- Zn(C2H5)* → Zn* + C2H5* on Ni(111): harmonic transition-state theory on RPBE//rev-vdW-DF2 log10 kf(200 °C) in s⁻¹ 0.5, log10 kf(300 °C) in s⁻¹ 2.6, log10 kf(400 °C) in s⁻¹ 4.0, log10 of the reverse rate constant in s⁻¹ at 300 °C, per site at unit coverages 8.4
- reaction RuCp2* → Ru(Cp)* + (Cp)* on Ru(10-11): harmonic transition-state theory on optB88-vdW//rev-vdW-DF2 (remark: the same calculation in rev-vdW-DF2 missed its lab check on barriers; the saddle is mainly another motion than the bond's breaking) log10 kf(200 °C) in s⁻¹ 0.4, log10 kf(300 °C) in s⁻¹ 2.6, log10 kf(400 °C) in s⁻¹ 4.1, log10 of the reverse rate constant in s⁻¹ at 300 °C, per site at unit coverages -23.9, log10 of the reaction probability per gas-surface collision at 300 °C -2.7
- reaction Ir(EtCp)* + O* → Ir* + cyclo[C(CH2CH3)(O)CHCHCHCH]* on Ir(211): harmonic transition-state theory on optB88-vdW//rev-vdW-DF2 (remark: the same calculation in rev-vdW-DF2 missed its lab check on barriers; the saddle is only one stage's, and another may be higher; DFT didn't follow the whole path) log₁₀(k1/s⁻¹), forward step, per site with θ = 1 for each adsorbed reactant, T = 200 °C -17.1, log₁₀(k1/s⁻¹), forward step, per site with θ = 1 for each adsorbed reactant, T = 300 °C -12.0, log₁₀(k1/s⁻¹), forward step, per site with θ = 1 for each adsorbed reactant, T = 400 °C -8.5, log10 of the reverse rate constant in s⁻¹ at 300 °C, per site at unit coverages -2.7
- MoCl4* → MoCl3* + Cl* on Mo(110) precovered with 3.6 C2H5/nm², in-plane cell area 1.12 nm²: harmonic transition-state theory on optB88-vdW//rev-vdW-DF2 (remark: the same calculation in rev-vdW-DF2 missed its lab check on clean surfaces' barriers; it may split as it lands; may be too fast, as any rise to the separated fragments isn't counted; further bonds break past the saddle) log10 kf(200 °C) in s⁻¹ 11.6, log10 kf(300 °C) in s⁻¹ 11.7, log10 kf(400 °C) in s⁻¹ 11.8
- reaction Si2H6* → 2 SiH3* on Si-terminated C54-TiSi2(111): harmonic transition-state theory on r²SCAN+rVV10//rev-vdW-DF2 (remark: the same calculation in rev-vdW-DF2 missed its lab check on barriers; no saddle, as the path falls straight to the products) log10 kf(200 °C) in s⁻¹ 7.7, log10 kf(300 °C) in s⁻¹ 8.2, log10 kf(400 °C) in s⁻¹ 8.6, log10 of the reverse rate constant in s⁻¹ at 300 °C, per site at unit coverages 6.0, log10 of the reaction probability per gas-surface collision at 300 °C -2.6
- decomposition of surface-bound CH3N(CH)CHCH(O)N(CH3)CH3 to surface-bound CH3N(C)CHCH(O)N(CH3)CH3 and hydrogen adatom on Co(0001): harmonic transition-state theory on r²SCAN+rVV10//rev-vdW-DF2 (remark: the same calculation in rev-vdW-DF2 missed its lab check on barriers) log10 kf(200 °C) in s⁻¹ 7.7, log10 kf(300 °C) in s⁻¹ 8.7, log10 kf(400 °C) in s⁻¹ 9.4, log10 of the reverse rate constant in s⁻¹ at 300 °C, per site at unit coverages 7.5
- the reaction CuI* + Al* → AlI* + Cu* on Al-terminated θ-CuAl2(001): harmonic transition-state theory on rev-vdW-DF2 (remark: this method missed its lab check on barriers; the saddle is only one stage's, and another may be higher; a lower minimum lies just before the saddle; DFT didn't follow the whole path) log₁₀(k1/s⁻¹), forward step, per site with θ = 1 for each adsorbed reactant, T = 200 °C 8.2, log₁₀(k1/s⁻¹), forward step, per site with θ = 1 for each adsorbed reactant, T = 300 °C 9.1, log₁₀(k1/s⁻¹), forward step, per site with θ = 1 for each adsorbed reactant, T = 400 °C 9.7
- the reaction CH3CH2CH2* → CH3CH2CH* + H* on Si-terminated hexagonal MoSi2(10-11): harmonic transition-state theory on r²SCAN+rVV10//rev-vdW-DF2 (remark: the same calculation in rev-vdW-DF2 missed its lab check on barriers) log10 kf(200 °C) in s⁻¹ 5.3, log10 kf(300 °C) in s⁻¹ 6.5, log10 kf(400 °C) in s⁻¹ 7.4, log10 of the reverse rate constant in s⁻¹ at 300 °C, per site at unit coverages 4.5
- the reaction CH3N(C)CH2CH2N(CH2)CH3* → CH3N(C)CH2CH2N(CH)CH3* + H* on Al/Ni-terminated NiAl(110): harmonic transition-state theory on r²SCAN+rVV10//rev-vdW-DF2 (remark: the same calculation in rev-vdW-DF2 missed its lab check on barriers) log10 kf(200 °C) in s⁻¹ 6.3, log10 kf(300 °C) in s⁻¹ 7.5, log10 kf(400 °C) in s⁻¹ 8.2, log10 of the reverse rate constant in s⁻¹ at 300 °C, per site at unit coverages 6.7
- reaction Ti(NH2)CpCl2* → TiCp(NH)Cl2* + H* on N/Ti-terminated TiN(100): harmonic transition-state theory on optB88-vdW//rev-vdW-DF2 (remark: the same calculation in rev-vdW-DF2 missed its lab check on barriers; further bonds break past the saddle) log10 kf(200 °C) in s⁻¹ 1.3, log10 kf(300 °C) in s⁻¹ 3.4, log10 kf(400 °C) in s⁻¹ 4.8, log10 of the reverse rate constant in s⁻¹ at 300 °C, per site at unit coverages 8.0
- Rh(CH2CHCHCH2)(a) → Rh(a) + CH2CHCHCH2(a) on the (111) face of rhodium: harmonic transition-state theory on r²SCAN+rVV10//rev-vdW-DF2 (remark: the same calculation in rev-vdW-DF2 missed its lab check on barriers; the saddle has no imaginary mode on a rigid slab; the slab's lower magnetic state isn't used) log10 kf(200 °C) in s⁻¹ 8.3, log10 kf(300 °C) in s⁻¹ 8.9, log10 kf(400 °C) in s⁻¹ 9.4, log10 of the reverse rate constant in s⁻¹ at 300 °C, per site at unit coverages 10.2
- Mo(NH2)F* dissociation to Mo(NH)F* and H* on the Mo/N termination of β-Mo2N(001): harmonic transition-state theory on rev-vdW-DF2 (remark: this method missed its lab check on barriers; the program warned about an electronic state) log10 kf(200 °C) in s⁻¹ 3.7, log10 kf(300 °C) in s⁻¹ 5.4, log10 kf(400 °C) in s⁻¹ 6.6, log10 of the reverse rate constant in s⁻¹ at 300 °C, per site at unit coverages 1.4
- dissociation of adsorbed Al(CH3)F into adsorbed Al(CH3) and F on the Al/Rh-terminated RhAl(110) surface: harmonic transition-state theory on optB88-vdW//rev-vdW-DF2 (remark: the same calculation in rev-vdW-DF2 missed its lab check on barriers) log10 kf(200 °C) in s⁻¹ 5.4, log10 kf(300 °C) in s⁻¹ 6.8, log10 kf(400 °C) in s⁻¹ 7.7, log10 of the reverse rate constant in s⁻¹ at 300 °C, per site at unit coverages 11.7
- decomposition of adsorbed COH to adsorbed OH and adsorbed atomic carbon on the Cu(111) surface: harmonic transition-state theory on optB88-vdW//rev-vdW-DF2 (remark: the same calculation in rev-vdW-DF2 missed its lab check on barriers) log10 kf(200 °C) in s⁻¹ -8.9, log10 kf(300 °C) in s⁻¹ -5.0, log10 kf(400 °C) in s⁻¹ -2.3